Calculated properties

With r2SCAN, we obtain for Ni in dilute solid solution in HfTi2C3 in Immm, orthorhombic a heat of solution of Ni on C's site of 2.13 eV, a heat of solution of Ni on C's site at saturation of 2.41 eV and a change of volume by one atom of Ni on C's site of 8.7 Å³.
With r2SCAN, we obtain for ZnIn2SnO6 in R3 a density of 7.02 g/cm³, an energy above competing phases of 40 meV/atom and a cohesive energy of 4.40 eV/atom.
With r²SCAN with the RPA's correction, we obtain for a neutral Al monovacancy in calcite-type aluminum orthoborate in R-3c, rhombohedral an energy of a vacancy of Al with the RPA's correction of 15.19 eV.
Calculations on SmFe6Ga6 in Immm, orthorhombic with r2SCAN yield a bulk modulus of 119 GPa.
Calculations on TaON (tantalum oxynitride) in P21/c, monoclinic (NSP calculation) with r2SCAN yield a formation energy of -2.1 eV/atom.
Calculations on AgIrS2 in R-3m with r2SCAN yield a formation energy of -0.4 eV/atom.
Calculations on LiVSi2O6 in C2/c, monoclinic with r²SCAN+U yield a bulk modulus of 133 GPa.
With HSE06, as a correction to r²SCAN+rVV10, we obtain for Mg2TeSe(110) surface in I-42d, tetragonal an ionisation energy by HSE06 at the most stable face of 6.48 eV and an electron affinity by HSE06 of 3.02 eV.
With r2SCAN, we obtain for LiPuBi in Pnma a volume of 25 Å³/atom.
Calculations on Cs12Hg12GaSb11Se36 in Cm, monoclinic with HSEsol yield a net magnetic moment of 0.0 μB/atom.
With r²SCAN+rVV10, we obtain for GaSiSe3 in P-31m a net magnetic moment of 0.0 μB/atom.
With r2SCAN, we obtain for LiNbO3 (lithium niobate) in Pnma, orthorhombic a shear modulus of 69 GPa and a Young's modulus of 161 GPa. As measured, LiNbO3 (R3c) has a shear modulus of 68 GPa and a Young's modulus of 170 GPa.